Calculated properties

formula  symmetry  case  theory  remark  result
HfSn₂Se₃S₃  R3  -  DFT (LDA)  -  computed band-gap energy 0.2 eV
Ti₄CoNi₃  Fmm2  on the lattice of Mn4CoNi3  PBEsol+DMFT  -  highest long-lived on-site d-electron moment in the paramagnetic (PM) phase 0.128 μB; largest equal-time local magnetic moment of any d shell 1.648 μB; ratio of the quasiparticle effective mass to the band mass 1.196
WMn₂GaB₄  Pmmm  -  BEEF-vdW  -  net magnetic moment μ 0.4 μB per atom
Zr8OsRu  P-1  -0.8% uniaxial strain along [001]  DFT-HSE06  -  atomic volume 21 A^3/atom
LuCu4Al8  I4/mmm  -  DFT-r2SCAN  -  N(E) within ~0.4 eV of E_F 0.240 states/eV per atom
TaW₆Ti  P4/mmm  -  vdW-DF3-opt1  -  computed band-gap energy 0.0 eV
PtPd2Cu9  P4/mmm  -  PET-OMat-S (machine-learned potential)  -  single-crystal elastic constant C44 86.20 GPa; Poisson's ratio from the Hill-averaged bulk and shear moduli 0.340; longitudinal wave velocity of the polycrystalline aggregate 4.729 km/s; transverse sound velocity v_t of the polycrystalline aggregate 2.331 km/s; Debye characteristic temperature from elastic data 333.1 K
Sc₆AlGaO  I4̄m2  -  DFT-r2SCAN  -  cell parameter a 6.213 angstrom; lattice constant c 8.785 angstrom; crystallographic density D_x 3.745 g/cm^3; average nearest-neighbor distance ⟨d_NN⟩ 2.387 angstrom
NbS₂  P6₃/mmc  -  rev-vdW-DF2  -  N(E) within ~0.4 eV of E_F 0.587 states/eV per atom
SbPTe  P4/nmm  -  HSE06+D3(BJ)  doubtful  N(E) within ~0.2 eV of E_F 0.438 states/eV per atom
stannite Cu₂CdSnTe₄  -  +3% uniaxial strain along [110]  vdW-DF2  -  computed band-gap energy 0.0 eV
Y₂Mn₃FeSi₄  P4̄m2  +1.5% shear strain between [001] and [110]  DFT-r2SCAN  doubtful: the run may have ended in a false, metastable or unconverged electronic or spin state  N(E) within ~0.2 eV of E_F 0.530 states/eV per atom; spin polarization near E_F -32.77 %; largest single-site spin moment (m_max) 2.495 μB
La2NiGa10  I4/mmm  -  DFT-r2SCAN  -  atomic volume 19 A^3/atom
NaAlSiS₄  I4̄  -  DSH  -  computed E_g^dir 6.068 eV
InAl3N2P2  P3m1  -  OFR2  -  N(E) within ~0.2 eV of E_F 0.078 states/eV per atom
Ti5MoRu4  P4/mmm  -  MACE-MPA-0 (machine-learned potential)  without LO-TO splitting  highest phonon wavenumber at q = 0 (without LO–TO splitting) 338 1/cm
FeCo₅Ge₃  P6₃/mcm  -  WC  -  N(E) within ~0.4 eV of E_F 1.032 states/eV per atom; spin polarization near E_F -25.89 %; largest single-site spin moment (m_max) 2.342 μB
NaSrTiNbO6  F-43m  -  DFT-PBEsol  -  lowest Γ-point phonon frequency excluding acoustic modes (imaginary reported as negative) -115.4 1/cm; one-third of the trace of the high-frequency dielectric tensor 6.239; directionally averaged long-wavelength refractive index 2.498; linear birefringence (e-ray index minus o-ray index) 0.000
Co4Ga3Al  R-3m  at 1.5 GPa  PET-MAD-S 1.6 (machine-learned potential)  -  atomic volume 11 A^3/atom
ZrCo₂Ge₃  I4/mmm  -3% biaxial strain in the (001) plane, other dimensions held  DFT-PBEsol  -  N(E) within ~0.4 eV of E_F 0.618 states/eV per atom; energy relative to the unstrained structure 30.30 meV atom⁻¹; average in-plane stress (tensile positive) -11.25 GPa
Ti₃Se  Cmcm  -  DFT-PBEsol  -  Debye characteristic temperature from elastic data 439.7 K
CrPt₆Sn  P4/mmm  -  PET-OMat-S (machine-learned potential)  -  Voigt–Reuss–Hill shear modulus 58.07 GPa; E_Hill 157.4 GPa; single-crystal elastic constant C11 242.8 GPa; single-crystal elastic constant C12 150.0 GPa; single-crystal elastic constant C13 154.0 GPa; single-crystal elastic constant C33 235.2 GPa
YRu4Sn6  I-42m  -  PET-OMat-S (machine-learned potential)  -  atomic volume 22 A^3/atom
Hf₂TiSiO₈  Cmm2  -1% biaxial strain in the (001) plane  DFT-PBEsol  -  harmonic average of the effective mass of holes over crystal directions 2.149 mₑ; energy relative to the unstrained structure 3.028 meV atom⁻¹; average in-plane stress (tensile positive) -4.247 GPa
rhombohedral BiAlO3  R3c  -1.2% uniaxial strain along [11-20]  DFT-HSE06  -  electron band mass 0.35 mₑ
Sr₂GaO₃Br  P4/nmm  at 9 GPa  DFT-r2SCAN  -  cell parameter a 3.832 angstrom; lattice constant c 14.36 angstrom; crystallographic density D_x 5.873 g/cm^3; average nearest-neighbor distance ⟨d_NN⟩ 2.213 angstrom; first-shell ⟨d⟩ at the Sr site 2.624 angstrom
Sn₄STe₃  R3m  -  DFT-PBEsol  -  Voigt–Reuss–Hill shear modulus 21.58 GPa; E_Hill 54.66 GPa; single-crystal elastic constant C11 70.39 GPa; single-crystal elastic constant C12 19.68 GPa; single-crystal elastic constant C13 31.28 GPa; single-crystal elastic constant C33 47.51 GPa
GdCoGe₃  I4mm  -  HISS  -  computed band-gap energy 0.0 eV
In5Ga3Te8  Pm  +0.5% biaxial strain in the (001) plane  DFT-PBEsol  -  average in-plane stress (tensile positive) 0.478 GPa
V2MoGe6  C222  -  vdW-DF2  -  N(E) within ~0.2 eV of E_F 0.611 states/eV per atom
ZnHg₃STe₃  Pmm2  -  DFT-r2SCAN  -  atomic volume 31 A^3/atom
TiAl3-type Pd₃In  I4/mmm  -1% biaxial strain in the (001) plane  MS-B86bl  -  atomic volume 16 A^3/atom